Computed values

compound & space group & system & method & remark & result \\
\hline
Zr–O bond scission in Zr(OH)3-OZr(OH)3, a molecular model of ZrO2, via acidic hydrolysis with H3O⁺ in water & - & 1 further explicit water, etchant at 1 mol/L, hydrolysis & B3LYP-D4/C-PCM & this method missed its lab check; a structure keeps a stray imaginary mode; the metal has fewer neighbors than in many solids, so may react far more easily than its film; the metal may hold too few waters; with so few waters the barrier may be far off; ωB97M-V's barriers on metals are below measured ones; forms with a further bridge, which can be much lower, were left out & free energy difference at 25 °C between the two points that fix the ωB97M-V barrier (upper minus lower) 49.3 kJ mol⁻¹ \\
an O vacancy near the interface of amorphous Al2O3 on amorphous SiO2 & - & 5.2 Å into the amorphous Al2O3 from interface 1, total charge 0, reaction: among the atoms of the O vacancy + H2, a step that breaks Al-O, Al-H, Al-H, Al-O, Al-H and Al-O and forms Al-O, Al-O, Al-O and Al-H & HISS & one path at one site in one model; the products have a lower arrangement; the end differs between HSE06 and r2SCAN; not checked against measurements & energy of the final state with respect to the neutral site plus free H2 -1.27 eV \\
Si(110) (rest of the surface covered with H) & - & reaction Ga(CH3)2* + H* → GaCH3* + CH4(g) (elimination from an adsorbed fragment; the group's CH3 leaves with the other site's H, and its Ga atom bonds to that site) at two bonded surface atoms (Si-Ga(CH3)2 and Si-H), 1.25 nm² cell & r²SCAN+rVV10 & - & outward dipole change Δμ per cell (TS − initial surface) 0.28 e Å; Hirshfeld partial charge of the reacting Si at the TS -0.05 e; Hirshfeld partial charge of the reacting H at the TS 0.00 e; Hirshfeld partial charge of the reacting Ga at the TS 0.34 e; Hirshfeld partial charge of the reacting C at the TS -0.18 e; change in outward dipole moment per cell from the pre-reaction to the post-reaction surface (any gaseous product removed) 0.19 e Å \\
Ni5Al3 & Cmmm, no. 65 & (O_i + V_Ni) complex, vacancy on the 2a Ni site, with the a axis shorter than b & r²SCAN + defect scattering theory & not checked against measurements & orientationally averaged specific residual resistivity (dilute limit) 31.9 μΩ cm per at.%; residual resistivity increase per at.% of defects along [100], dilute limit 24.5 μΩ cm per at.%; specific residual resistivity along the b axis (dilute limit) 40.7 μΩ cm per at.%; c-axis residual resistivity per atomic percent in the dilute limit 30.5 μΩ cm per at.% \\
a-GaZnO (Ga:Zn = 1:5) & - & O atom (bonded to 2 Ga and 1 Zn; 3.00 Å from the defect) at an O vacancy holding two H (charge +2; as one H on metal and a hydroxyl; the missing O was bonded to 1 Ga and 3 Zn; nearest metals Ga at 1.8 Å, Zn at 1.9 Å, Zn at 2.5 Å, Ga at 3.2 Å and Zn at 3.2 Å) & LAK on r²SCAN geometries & such values missed their lab check; a learned potential made the glass & ¹⁷O C_Q 4.52 MHz \\
hexagonal BN & - & (B_N + B_N) complex, at the measured lattice, charge -1, spin 1/2, about Cs symmetry & PBEsol on HSE06 geometries & - & sum of B atomic spin populations 0.86 electrons; sum of N atomic spin populations 0.14 electrons \\
wurtzite GaN & - & (Ge_Ga + V_Ga) complex, net spin 2 μB at charge 0 and 1 μB at charge -1 & HSE & - & mass-weighted displacement ΔQ between charge states 0 and -1 1.66 amu^½ Å; maximum ionic displacement between the 0 and -1 charge states 0.11 angstrom \\
clean (0001) surface of β-Si3N4 & - & C atom (in C5HF6O2; bonded to O and 2 C, and to N of the surface; one of 2 alike) of reacted hexafluoroacetylacetone (enol) (split into C5HF6O2 (on N and Si) and H (on N)), coverage 0.67 per nm² & HSE06 ΔSCF on r²SCAN+rVV10 geometries & not checked against measurements; the surface is metastable, as it has a lower form; other products may be lower & core-level C 1s binding-energy shift (relative to C bonded to O and 2 C in gaseous Hhfac, a mean over 2 such atoms) -0.76 eV \\
a-GaZnO (Ga:Zn = 5:1) & - & O atom (bonded to 3 Ga; 3.95 Å from the defect) at interstitial H (charge +1; as a hydroxyl; nearest metals Ga at 2.4 Å, Zn at 2.5 Å, Ga at 3.0 Å, Ga at 3.1 Å and Ga at 3.2 Å) & r²SCAN & not checked against measurements; a learned potential made the glass; without the cell's charged background, about 0.2 eV higher per unit of positive charge; with the core hole its sign may differ & O 1s XPS binding energy shift (initial-state approximation) referenced to the mean of all O sites in the defect-free film -0.01 eV; O 1s binding energy shift in the initial-state approximation, relative to the same atom without the defect 0.29 eV \\
RhAl & Pm-3m, no. 221 & one Br atom captured by the Al monovacancy, Br next to 8 Rh and 6 Al, including the vacancy's formation, Br taken from Br2 gas, removed Al referred to the pure element & RPBE on rescaled r²SCAN geometries & not checked against measurements & solution energy E_sol excluding zero-point energy 5.28 eV; ΔE_sol (with r2SCAN ZPE correction) 5.30 eV \\
polar orthorhombic (Pca21) ZrO2 with Zn on 3.12% of the cation sites and compensating vacancies on 1.56% of the O sites & - & (001) film at +2% biaxial strain, one quasi-random Zr31ZnO63 cell, uniform polarization reversal with oxygen crossing the cation planes, through Pbcm & LDA & the same calculation in r2SCAN+rVV10 missed its lab check; real films switch at far lower fields & intrinsic Ec from the steepest slope of the path (forward) 13.0 MV/cm; homogeneous-switching coercive field from the path's steepest slope, backward 13.0 MV/cm \\
Ir(111)-(2×2) with 0.25 ML of O in fcc sites & - & surface Ir atom (bonded to O and 9 Ir, and to C of the adsorbate; 1.0 Å below the adsorbate-free surface's top heavy atom) beside intact adsorbed CoCp(CO)2, coverage 0.98 per nm² & r²SCAN+rVV10 & at best metastable, as a reacted form is lower; a bond of the surface opens & iridium–oxygen bond length 2.06 angstrom; length of the shortest iridium–iridium bond 2.66 angstrom; upper end of the Ir–Ir bond-length range 2.97 angstrom; surface–adsorbate Ir–C bond length 2.01 angstrom \\
decomposition of surface-bound N2O to surface-bound N2 and O on Ru(0001) with 2.0 coadsorbed CH2CHCHCH2 per nm² & - & 1.02 nm² cell & rev-vdW-DF2 & this method missed its lab check on clean surfaces' barriers & activation energy from the adsorbed reactant 0.16 eV; reverse Ea relative to isolated adsorbed products 2.84 eV; saddle-point energy with respect to the gaseous reactant -1.31 eV \\
amorphous Ga2O3 & - & O atom (bonded to 3 Ga; 3.03 Å from the defect) at an O vacancy holding one H (charge +1; as H on metal; the missing O was bonded to 3 Ga; nearest metals Ga at 1.9 Å, Ga at 2.0 Å, Ga at 2.4 Å, Ga at 2.8 Å and Ga at 3.6 Å) & LAK on r²SCAN geometries & such values missed their lab check; a learned potential made the glass & ¹⁷O C_Q 6.97 MHz \\
wurtzite AlN & - & Cl_i & HSE & this charge state isn't settled & nearest-neighbour Cl–N distance, charge state +2 1.62 angstrom \\
substitutional Si on the C site near the SiO2/4H-SiC(1-100) interface & - & 5.6 Å into the 4H-SiC from interface 2, at a site bonded to 4 Si & TASK & one site in one model; the same calculation in HSE06 missed its lab check & +1/0 CTL referenced to the 4H-SiC VBM 0.13 eV \\
a-SrTiO3 & - & reaction Ti-O + NH3 → Ti-NH2 + H-O of one molecule with one Ti-O bond, at one 1.92 Å bond picked as typical, with the attacked Ti bonded to 5 O, and the leaving O to 3 Ti and 2 Sr at angles of 84°, 92°, 102° and 114° to the bond & r²SCAN on r²SCAN+rVV10 geometries & barely checked against measurements; a learned potential made the glass; other bonds change too; probably about 0.2 eV too low, to judge by coupled cluster on molecules; the search is unsure in glasses with a metal; includes the molecule's move from another atom, where it may react more easily; the attacked bond doesn't fully break & activation energy Ea from the lowest-energy pre-reaction state at the bond 1.15 eV \\
W substituting for Co at the coincidence interface of Si-terminated CoSi2(111) with Ru(0001) & - & one solute atom per 0.86 nm², matched at 7:13 surface cells, rotated by 5.2°, Ru strained by 2% and 2% & GGA-PBEsol & the same calculation in r2SCAN missed its lab check; an idealized interface, with no sites tried inside the Ru; the conductor would break within itself first & solute-induced change in the work of separation per solute atom in the Rice-Wang model, solute on the CoSi2 side after fracture (negative = embrittling) 1.29 eV \\
a-InZnO (In:Zn = 2:1) & - & O atom (bonded to 3 In and 1 Zn; to 1 In and 2 Zn without the defect; 2.65 Å from the defect) at interstitial H (charge -1; as H on metal; nearest metals Zn at 1.7 Å, In at 1.9 Å, Zn at 2.8 Å, Zn at 3.0 Å and Zn at 3.4 Å) & r²SCAN & not checked against measurements; a learned potential made the glass; usually not the lowest form at this charge; includes a lasting rearrangement of the glass; without the cell's charged background, about 0.2 eV higher per unit of positive charge; with the core hole its sign may differ & O 1s XPS binding energy shift (initial-state approximation) referenced to the mean of all O sites in the defect-free film -0.46 eV; O 1s binding energy shift in the initial-state approximation, relative to the same atom without the defect -0.18 eV \\
gaseous GeHCl & - & name: chlorogermylene & G0W0@ωB97X-D3(BJ)//ωB97X-D3(BJ) & - & vertical ionization energy from occupied level 1 (counted from the HOMO, degenerate levels as one) 9.7 eV; vertical ionization energy from occupied level 2 (counted from the HOMO, degenerate levels as one) 12.0 eV; vertical ionization energy from occupied level 3 (counted from the HOMO, degenerate levels as one) 12.9 eV; vertical ionization energy from occupied level 4 (counted from the HOMO, degenerate levels as one) 17.4 eV \\
reaction Sc(Me-amd)Cp2* → Sc(CH3NC(CH3)NCH2)Cp2* + H* on Al/Sc-terminated Al3Sc(111) precovered with 10.3 Sc per nm² & - & 2.03 nm² cell, Me-amd: N,N'-dimethylacetamidinate & r²SCAN+rVV10//rev-vdW-DF2 & the same calculation in rev-vdW-DF2 missed its lab check on clean surfaces' barriers; the clean surface was searched harder than the layer; it binds differently on the clean surface; further bonds break past the saddle & difference in gas-referenced transition-state energy between the covered and clean surfaces (covered − clean) -4.20 eV \\
N on O's site near the interface of amorphous Al2O3 on amorphous InGa3Zn2O8 & - & 2.5 Å into the amorphous InGa3Zn2O8 from interface 1 & HISS & one site in one model; a metastable level in HSE06; the glass itself may hold the carrier; includes a wider rearrangement of the stack; an unsure charge correction; the same calculation in HSE06 missed its lab check & defect level (+5/+4) above EV of a-InGa3Zn2O8 3.04 eV; defect level (+4/+3) above EV of a-InGa3Zn2O8 3.19 eV; defect level (+2/+1) above EV of a-InGa3Zn2O8 2.97 eV \\
bare Co(0001) & - & Si atom (bonded to 2 H and 2 I) of intact adsorbed SiH2I2, coverage 1.19 per nm² & r²SCAN ΔSCF on r²SCAN+rVV10 geometries & its lab check passed, but had no case like this; at best metastable, as a reacted form is lower & Si 2p3/2 BE (vs. EF, one-point calibration to experiment) 100.69 eV \\
a-InGaO (In:Ga = 1:5) & - & O atom (bonded to 1 In and 2 Ga; 3.80 Å from the defect) at an O vacancy holding one H (charge -1; as H on metal; the missing O was bonded to 1 In and 2 Ga; nearest metals Ga at 1.8 Å, In at 2.1 Å, Ga at 2.1 Å, Ga at 3.4 Å and Ga at 3.6 Å) & LAK on r²SCAN geometries & such values missed their lab check; a learned potential made the glass; metals trap two of the electrons, and in HSE06 such forms are almost never as stable as charge +1 & ¹⁷O C_Q 4.99 MHz \\